Calculated properties

Calculations on an O atom (neighbours Ga at 1.84 Å (which has 5 O), Ga at 1.85 Å (4 O), In at 2.15 Å (6 O)) in amorphous ternary oxide containing indium and gallium in a mole ratio of 1 to 2 (no defects, quench #7, broadening = 1 eV, energy calibrated to expt. ZnO peak) with r²SCAN with half a core hole (remark: such values missed their lab check; a learned potential made the glass) yield an onset of the O K-edge absorption (where the cross-section reaches 0.25 Mb) of 532.75 eV, a centroid of the O K-edge absorption (over 528 to 548 eV) of 539.06 eV, a peak energy of the O K-edge absorption (1st of 3 peaks) of 534.6 eV, a peak energy of the O K-edge absorption (2nd of 3 peaks) of 537.6 eV and a peak energy of the O K-edge absorption (3rd of 3 peaks) of 541.3 eV. With r²SCAN, we obtain for an O atom (bonded to 1 In, 1 Ga and 1 Zn; 3.25 Å from the defect) at two interstitial H from a split H2 (charge 0; as one H on metal and a hydroxyl; the metals nearest to either H are Zn at 1.7 Å, Zn at 1.8 Å, In at 2.7 Å, Zn at 2.7 Å and Zn at 2.7 Å) in amorphous In-Ga-Zn-O (In:Ga:Zn = 5:1:6) (remark: such values missed their lab check; a learned potential made the glass) a quadrupole coupling C_Q of ¹⁷O of 4.95 MHz and a field-gradient asymmetry η of 0.59. Calculations on interstitial Pd in zinc-blende GaP (space group F-43m) with DD-RSH-CAM yield a distance from the Pd atom to its nearest neighbour, P (charge 0) of 2.39 Å. Calculations on a C atom (in a molecule with no bond to the surface; bonded to 3 H and O) of intact adsorbed MeOH on TiN(111) with a mixed O/OH termination (O:OH = 2:1) filling all sites of the next N layer (at a coverage of 1.08/nm²) with PBEsol ΔSCF on r²SCAN+rVV10 geometries (remark: not checked against measurements; an idealized termination; the hole is probably overscreened in this small cell; a charge-transfer final state, so the main line may lie higher) yield a core-level C 1s binding-energy shift (relative to C bonded to 3 H and O in gaseous MeOH, after adding the adsorbate-free surface's work function) of -1.64 eV. Calculations on cyclo[C(CH2)CHCHCHCH] adsorbed on Ir(100) with RPBE//rev-vdW-DF2 (remark: the same calculation in rev-vdW-DF2 missed its lab check) yield an adsorption energy (negative if bound) of -2.64 eV and a formation energy (against CH4(g) and H2(g)) of 5.80 eV. Calculations on a Br atom (bonded to 4 Ta of the surface) of reacted HBr (split into Br (on Ta) and H (on Ta)) on bare Ta(110) surface (at a coverage of 0.81/nm²) with RPBE ΔSCF on r²SCAN+rVV10 geometries (remark: not checked against measurements; other products may be lower) yield a core-level Br 3d5/2 binding-energy shift (relative to Br bonded to H in gaseous HBr, after adding the adsorbate-free surface's work function) of -2.54 eV. Calculations on a shorted capacitor of wurtzite Al0.67Sc0.33N (0001) on Pt(111) and under Hf-ended HfN(111) (8 cation planes thick, ordered alloy with zigzag chains of the rarer cation, fcc Pt and rock-salt HfN strained to fit the film, abrupt single-domain model, polarized away from the top interface) with PBEsol with a finer k-mesh on r²SCAN+rVV10 geometries (remark: the same calculation in HSE06 missed its lab check) yield an electron barrier (interface that the polarization points away from) of 0.66 eV, an electron barrier (interface that the polarization points toward) of 1.92 eV, a hole barrier (interface that the polarization points away from) of 2.25 eV and a hole barrier (interface that the polarization points toward) of 0.99 eV. With PBEsol ΔSCF on r²SCAN+rVV10 geometries, we obtain for a Si atom (in Cl2HSi; bonded to H and 2 Cl, and to O of the surface) of reacted SiHCl3 (split into Cl2HSi (on O and Ti) and Cl (on Ti)) on bare, unpassivated (101) surface of the anatase polymorph of TiO$_{2}$ (at a coverage of 0.86/nm²) (remark: its lab check passed, but had no case like this; other products may be lower) a core-level Si 2p3/2 binding energy (from the vacuum level of the adsorbate-free surface, calibrated to one measured line) of 107.98 eV.